Simulation summary

* RuAsO4 (space group I41md), at 600 K: DFT-r2SCAN 100 × F_cubic/F_harmonic at classical thermal displacements 17, four-phonon scattering as a percentage of all scattering of heat-carrying phonons 14, percentage contribution of tunneling to thermal conductivity 10
* V4BaO9 (space group P2/c), at 300 K: r2SCAN+U 100 × F_cubic/F_harmonic at classical thermal displacements 16, four-phonon scattering as a percentage of all scattering of heat-carrying phonons 8, percentage contribution of tunneling to thermal conductivity 12
* Tb6OsI10 (space group P-1), at 300 K: r2SCAN+rVV10 100 × F_cubic/F_harmonic at classical thermal displacements 18, four-phonon scattering as a percentage of all scattering of heat-carrying phonons 8, percentage contribution of tunneling to thermal conductivity 9
* WFeMn2O6 (space group P1), at 300 K: r2SCAN+U 100 × F_cubic/F_harmonic at classical thermal displacements 18, four-phonon scattering as a percentage of all scattering of heat-carrying phonons 8, percentage contribution of tunneling to thermal conductivity 14
* CuY3GeSe7 (space group P63), at 300 K: DFT-r2SCAN 100 × F_cubic/F_harmonic at classical thermal displacements 18, four-phonon scattering as a percentage of all scattering of heat-carrying phonons 9, percentage contribution of tunneling to thermal conductivity 18
* SrTeO4 (space group Pbcn), at 300 K: DFT-r2SCAN 100 × F_cubic/F_harmonic at classical thermal displacements 13, four-phonon scattering as a percentage of all scattering of heat-carrying phonons 7, percentage contribution of tunneling to thermal conductivity 7
* Ca2Mg2GeSi (space group P4mm), at 300 K: DFT-r2SCAN 100 × F_cubic/F_harmonic at classical thermal displacements 17, four-phonon scattering as a percentage of all scattering of heat-carrying phonons 7, percentage contribution of tunneling to thermal conductivity 2
* CoVO4 (space group Cmcm), at 300 K: r2SCAN+U 100 × F_cubic/F_harmonic at classical thermal displacements 13, four-phonon scattering as a percentage of all scattering of heat-carrying phonons 2, percentage contribution of tunneling to thermal conductivity 1
* NaIO2F2 (space group Cmcm), at 300 K: DFT-r2SCAN 100 × F_cubic/F_harmonic at classical thermal displacements 17, four-phonon scattering as a percentage of all scattering of heat-carrying phonons 33, percentage contribution of tunneling to thermal conductivity 20
* LaPtO3 (space group Pbcm), at 600 K: DFT-r2SCAN 100 × F_cubic/F_harmonic at classical thermal displacements 24, four-phonon scattering as a percentage of all scattering of heat-carrying phonons 6, percentage contribution of tunneling to thermal conductivity 15
* TlSbTe2 (space group R-3m), at 300 K: r2SCAN+rVV10 100 × F_cubic/F_harmonic at classical thermal displacements 26, four-phonon scattering as a percentage of all scattering of heat-carrying phonons 16, percentage contribution of tunneling to thermal conductivity 15
* wurtzite-stannite SnZnCu2S4, at 300 K: DFT-r2SCAN 100 × F_cubic/F_harmonic at classical thermal displacements 22, four-phonon scattering as a percentage of all scattering of heat-carrying phonons 17, percentage contribution of tunneling to thermal conductivity 2
* NbLi4KO5 (space group P-1), at 600 K: DFT-r2SCAN 100 × F_cubic/F_harmonic at classical thermal displacements 25, four-phonon scattering as a percentage of all scattering of heat-carrying phonons 20, percentage contribution of tunneling to thermal conductivity 49
* Na2KSb (space group Fm-3m), at 300 K: r2SCAN+rVV10 100 × F_cubic/F_harmonic at classical thermal displacements 22, four-phonon scattering as a percentage of all scattering of heat-carrying phonons 15, percentage contribution of tunneling to thermal conductivity 10
* Fe2TiSi (space group Fm-3m), at 600 K: DFT-r2SCAN 100 × F_cubic/F_harmonic at classical thermal displacements 13, four-phonon scattering as a percentage of all scattering of heat-carrying phonons 16, percentage contribution of tunneling to thermal conductivity 1
* TcCl3 (space group C2/m), at 300 K: r2SCAN+rVV10 100 × F_cubic/F_harmonic at classical thermal displacements 16, four-phonon scattering as a percentage of all scattering of heat-carrying phonons 6, percentage contribution of tunneling to thermal conductivity 1
* Ti2O(PO4)2 (space group C2/m), at 600 K: DFT-r2SCAN 100 × F_cubic/F_harmonic at classical thermal displacements 19, four-phonon scattering as a percentage of all scattering of heat-carrying phonons 25, percentage contribution of tunneling to thermal conductivity 34
* SrP (space group P-62m), at 600 K: r2SCAN+rVV10 100 × F_cubic/F_harmonic at classical thermal displacements 29, four-phonon scattering as a percentage of all scattering of heat-carrying phonons 9, percentage contribution of tunneling to thermal conductivity 8
* Cr2S3 (space group P21/m), at 600 K: DFT-r2SCAN 100 × F_cubic/F_harmonic at classical thermal displacements 22, four-phonon scattering as a percentage of all scattering of heat-carrying phonons 7, percentage contribution of tunneling to thermal conductivity 3
* In4AgSbSe8 (space group R3m), at 300 K: r2SCAN+rVV10 100 × F_cubic/F_harmonic at classical thermal displacements 22, four-phonon scattering as a percentage of all scattering of heat-carrying phonons 13, percentage contribution of tunneling to thermal conductivity 20
* PrKS2 (space group R-3m), at 600 K: r2SCAN+rVV10 100 × F_cubic/F_harmonic at classical thermal displacements 30, four-phonon scattering as a percentage of all scattering of heat-carrying phonons 14, percentage contribution of tunneling to thermal conductivity 5
* AlBiO3 (space group Pcca), at 600 K: DFT-r2SCAN 100 × F_cubic/F_harmonic at classical thermal displacements 20, four-phonon scattering as a percentage of all scattering of heat-carrying phonons 20, percentage contribution of tunneling to thermal conductivity 28
* GaGeSe3 (space group P-31m), at 300 K: r2SCAN+rVV10 100 × F_cubic/F_harmonic at classical thermal displacements 17, four-phonon scattering as a percentage of all scattering of heat-carrying phonons 6, percentage contribution of tunneling to thermal conductivity 9
* ordered In0.75Al0.25P (space group P-43m), at 300 K: DFT-r2SCAN 100 × F_cubic/F_harmonic at classical thermal displacements 17, four-phonon scattering as a percentage of all scattering of heat-carrying phonons 17, percentage contribution of tunneling to thermal conductivity 0.00
* BaMn2(P2O7)2 (space group P-1), at 300 K: r2SCAN+U 100 × F_cubic/F_harmonic at classical thermal displacements 13, four-phonon scattering as a percentage of all scattering of heat-carrying phonons 7, percentage contribution of tunneling to thermal conductivity 9
* Sr3TeSe2 (space group P-3m1), at 300 K: r2SCAN+rVV10 100 × F_cubic/F_harmonic at classical thermal displacements 20, four-phonon scattering as a percentage of all scattering of heat-carrying phonons 16, percentage contribution of tunneling to thermal conductivity 2
* WCl3 (space group P1), at 300 K: r2SCAN+U+rVV10 100 × F_cubic/F_harmonic at classical thermal displacements 16, four-phonon scattering as a percentage of all scattering of heat-carrying phonons 14, percentage contribution of tunneling to thermal conductivity 9
* ordered Ga1.5Al0.5O3 (space group P-1), at 300 K: DFT-r2SCAN 100 × F_cubic/F_harmonic at classical thermal displacements 14, four-phonon scattering as a percentage of all scattering of heat-carrying phonons 3, percentage contribution of tunneling to thermal conductivity 3
* Mn2ZrSnO6 (space group R3), at 300 K: r2SCAN+U 100 × F_cubic/F_harmonic at classical thermal displacements 15, four-phonon scattering as a percentage of all scattering of heat-carrying phonons 8, percentage contribution of tunneling to thermal conductivity 6
* K2GeF6 (space group P-3m1), at 300 K: DFT-r2SCAN 100 × F_cubic/F_harmonic at classical thermal displacements 17, four-phonon scattering as a percentage of all scattering of heat-carrying phonons 25, percentage contribution of tunneling to thermal conductivity 18
* V2CrCsO7 (space group P2/c), at 600 K: r2SCAN+U 100 × F_cubic/F_harmonic at classical thermal displacements 20, four-phonon scattering as a percentage of all scattering of heat-carrying phonons 14, percentage contribution of tunneling to thermal conductivity 23
* LuOI (space group P4/nmm), at 300 K: r2SCAN+rVV10 100 × F_cubic/F_harmonic at classical thermal displacements 15, four-phonon scattering as a percentage of all scattering of heat-carrying phonons 11, percentage contribution of tunneling to thermal conductivity 2